Computed values

Calculations on the reaction O-H* + MoCl5 → O-MoCl4* + HCl at a full inhibitor layer of ethanol (bound by EtOH + OH* → C2H5O* + H2O; 3.4 per nm²) on amorphous WO3 with an OH density of 4.1 nm⁻², as a model of native W oxide (1.46 nm² surface unit cell) with HSE06-D3(BJ)//r²SCAN+rVV10 (remark: not checked against measurements; a surface atom is drawn up, over an unknown barrier; from a constrained structure, not a true saddle; one patch of a glass that a learned potential made; the products lie above the transition state) yield an apparent barrier (transition state vs. separated reactants) of -0.47 eV and a ΔETS, inhibited minus uninhibited surface, each at its best site of -0.22 eV.
Calculations on the reaction O-H* + HfCl4 → O-HfCl3* + HCl at a full inhibitor layer of FC6H4NH2 (bound by FC6H4NH2 + OH* → C6H5NF* + H2O; 3.3 per nm²) on amorphous HfO2 film surface with an areal OH density of 6.7/nm² (1.19 nm² surface unit cell) with ωB97M-V//r²SCAN+rVV10 (remark: not checked against measurements; from a constrained structure, not a true saddle; one patch of a glass that a learned potential made; the top may be a constrained point on the way into the layer) yield an apparent barrier (transition state vs. separated reactants) of -0.53 eV and a ΔETS, inhibited minus uninhibited surface, each at its best site of 1.07 eV.
With r²SCAN+rVV10, we obtain for the reaction O-H* + Ru(tmm)(CO)3 → O-Ru(CO)3(tmm·H)* (Ru(tmm)(CO)3 = tricarbonyl(trimethylenemethane)ruthenium) at a full inhibitor layer of aniline (bound by aniline + OH* → C6H6N* + H2O; 4.3 per nm²) on amorphous InGaZnO4 film surface with an areal OH density of 6.9/nm² (1.16 nm² surface unit cell) (remark: not checked against measurements; from a constrained structure, not a true saddle; one patch of a glass that a learned potential made; the slab has a lower form) an apparent barrier (transition state vs. separated reactants) of 2.95 eV, a ΔE‡ (from the adsorbed state) of 3.53 eV and a ΔETS, inhibited minus uninhibited surface, each at its best site of 2.66 eV.
Calculations on the reaction [C6H6N]* + Si(NCO)4 → NCO* + [C6H6N]Si(NCO)3 at a full inhibitor layer of aniline (bound by aniline → C6H6N* + ½ H2; 5.4 per nm²) on clean Cu(111) (1.48 nm² surface unit cell) with rev-vdW-DF2//r²SCAN+rVV10 (remark: not checked against measurements; a higher saddle may lie on the way; a surface atom is drawn up, over an unknown barrier; an unconfirmed saddle) yield an apparent barrier (transition state vs. separated reactants) of 1.59 eV and a ΔE‡ (from the adsorbed state) of 1.97 eV.